First-principles data

r2SCAN+rVV10 gives Sc2OCl2 (R-3m) a volume of 19.0 Å³/atom.

r2SCAN+rVV10 predicts that OsPdAs$_4$ (Pc, #7) has a magnetic moment of 0.00 μB/atom.

DFT-HSE06 gives BiHg$_2$BeF$_7$ (P1, #1) (remark: without LO-TO splitting) a highest zone-center phonon of 826 cm-1.

PBEsol, harmonic gives CaIrSi$_3$ (I4mm, #107) (element: Ir) a root-mean-square displacement of Ir along one axis at 298 K by PBEsol of 0.068 Å.